First-principles data

At the r2SCAN meta-GGA level, a sheet of HfTe (space group P4/nmm) (1 layer) (remark: doubtful: it includes the strain energy of another functional's geometry) shows a heat of formation of -0.74 eV/atom.
According to DFT (PBEsol), the rhombohedral CaAg4ZnGa2 (10-10) surface (space group No. 166) (6.4 Å thick) has a surface formation energy of 0.93 J/m².
At the HSE06 hybrid DFT level, double perovskite Sr2IrCuO6 (remark: not the ground state) shows a density of states within about 0.4 eV of the Fermi energy of 0.009 states/eV per atom and a max. atomic spin moment m_s of 1.446 μB.
At the BEEF-vdW level, a (10-11)-oriented slab of Ti4Mo3 (≈11-Å-thick layer, film plane {433} in the underlying cubic frame, outermost Ti exchanged for Nb) shows a workfunction of 3.65 eV.
At the r2SCAN meta-GGA level, the neutral point defect Sc_Zr in monoclinic ScZr2Au6 (space group No. 12) (27-atom supercell) shows a density of states within about 0.4 eV of the Fermi energy of 0.409 states/eV per atom.
According to SevenNet-0 (machine-learned potential), the rhombohedral PbSnO3 (11-20) surface (space group No. 148) (10.9 Å thick) has a surface formation energy of 0.54 J/m².
At the optB88-vdW level, the point defect S_As (next to 3 Ga and 1 In) in orthorhombic InGaAs2 (space group No. 25) (1 out of 12) (remark: doubtful: it includes the strain energy of another functional's geometry) shows a substitution energy of -0.36 eV.
According to DFT (PBEsol), infinite-layer SrCuO2 has a density of states within about 0.4 eV of the Fermi energy of 0.210 states/eV per atom.
According to HSE06 hybrid DFT, monoclinic Y6Pd3In22Sn2 (space group No. 3) (intermediate pair) (remark: doubtful: it includes the strain energy of another functional's geometry) has a pair interaction energy E_int (negative values indicate attraction) of 0.262 eV.
According to LAK, the point defect N_C in trigonal Sn2Ge3C (space group No. 156) (1 out of 4) has a density of states within about 0.4 eV of the Fermi energy of 0.144 states/eV per atom.
At the HSE06 hybrid DFT level, the orthorhombic LiInS2 (100) surface (10.3 Å thick) shows a surface formation energy of 0.53 J/m².
According to DFT (PBEsol), the point defect Ca_Rh in tetragonal Ti2Rh (space group No. 139) (11.1% Ca substitution) has a density of states within about 0.4 eV of the Fermi energy of 0.826 states/eV per atom.
At the HSE06 hybrid DFT level, monoclinic Cd3SnAt8 (space group No. 6) (remark: doubtful: it includes the strain energy of another functional's geometry) shows an alloy formation enthalpy from the R-3m parent compounds CdAt2 and SnAt2 of 6.578 meV/atom.
According to r2SCAN meta-GGA, H substituting for O (site 3 of 3) in Ta2O5 (space group Cmmm) (20% H) has a lattice parameter a of 3.777 Å, a b-axis length of 12.46 Å, a c of 3.790 Å, an average bond length at the dopant site (2 nearest neighbors) of 1.861 Å and a ΔV/V (per-atom volumes) of -7.539 %.
According to SevenNet-l3i5 (machine-learned potential), the neutral point defect Al_Pt in cubic V6PtAl (space group No. 200) (32-atom supercell, referenced to the pure elements) has an energy of formation of 1.27 eV.
At the r2SCAN meta-GGA level, the (100) surface of Ti2RuCoSi2 (space group Pmn21) (7.6 Å film) shows a workfunction of 4.43 eV.
At the HSE06 hybrid DFT level, the tetragonal Cs2SnCl3Br (100) surface (space group No. 107) (11.0 Å thick) shows a VBM depth below vacuum of 5.23 eV.
According to r2SCAN meta-GGA, the (10-10) surface of Ga3N2P (space group P31m) (5.1 Å film) has an average nearest-neighbor distance of 1.979 Å, a separation of the film's two opposite outermost atomic planes of 4.226 Å and a minimum interatomic distance of 1.862 Å.
At the AM05 level, the neutral point defect V_F (next to 1 Ca, 8 F, 1 Na and 2 Y) in trigonal NaCaYF6 (space group No. 143) (27-atom supercell) shows a net spin magnetic moment per cell of 1 μB and a max. atomic spin moment m_s of 0.271 μB.
At the HISS level, the monoclinic BaNb2O6 (010) surface (space group No. 12) (7.8 Å thick) shows a VBM depth below vacuum of 7.81 eV.
At the HSE06 hybrid DFT level, the orthorhombic In2SnTeO8 (010) surface (space group No. 65) (3.5 Å thick) shows a conduction band minimum below the vacuum level of 5.05 eV.
According to OFR2, the point defect Bi_Sn in hexagonal TaSnSe2 (space group No. 187) (1 out of 9) has a density of states within about 0.4 eV of the Fermi energy of 0.384 states/eV per atom.
At the PET-OMat-S (machine-learned potential) level, tetragonal VNi6Si (space group No. 123) shows a stiffness matrix element C44 of 126.2 GPa and a Voigt-Reuss-Hill Poisson ratio ν_VRH of 0.304.
At the DFT (PBEsol) level, the neutral point defect V_In (site 4 of 5) in rhombohedral In5Ga2As2Sb5 (space group No. 160) (42-atom supercell) (remark: doubtful: it relaxed to a cell whose proportions differ from the given one's by over 8%) shows a density of states within about 0.4 eV of the Fermi energy of 0.219 states/eV per atom.
At the DFT (PBEsol) level, a (11-20)-oriented slab of V2IrC (film thickness ~7 Å, plane indexed on the ordered lattice, Co replacing the outermost Ir atoms) shows an average nearest-neighbor distance of 2.073 Å, a distance between the outermost atomic planes of 5.807 Å and a nearest-neighbour separation between a substitutional atom and the host film of 2.342 Å.
At the HSE06 hybrid DFT level, the tetragonal Pd5Ni (110) surface (space group No. 123) (7.7 Å thick) shows a net magnetization of 0.50 μ_B/atom.
According to WC, tetragonal PtPd12Bi3 (space group No. 123) has a density of states within about 0.4 eV of the Fermi energy of 0.798 states/eV per atom.
At the DFT-LDA level, tetragonal TaPt2 (space group No. 139) shows a density of states within about 0.2 eV of the Fermi energy of 0.413 states/eV per atom, an avg. Fermi velocity v_F of 5.151 10⁵ m/s, a Hill shear modulus of 75.70 GPa, an aggregate Young's modulus Y (VRH) of 209.0 GPa, a stiffness matrix element C11 of 335.3 GPa and a stiffness matrix element C12 of 314.1 GPa.
At the r2SCAN meta-GGA level, a sheet of GaSF (space group R3m) (1 layer) shows a calculated smallest direct gap of 4.173 eV.
At the PET-OMat-S (machine-learned potential) level, the neutral point defect K_Au in rhombohedral K5AuBi2 (space group No. 166) (32-atom supercell, referenced to the pure elements) shows an energy of formation of 1.49 eV.
According to r2SCAN meta-GGA, orthorhombic HfAu (space group No. 51) has a density of states within about 0.4 eV of the Fermi energy of 0.923 states/eV per atom.
According to r2SCAN meta-GGA, the orthorhombic MgLa2Co2 (010) surface (space group No. 71) (8.6 Å thick) has a calculated VBM–CBM gap of 0.00 eV.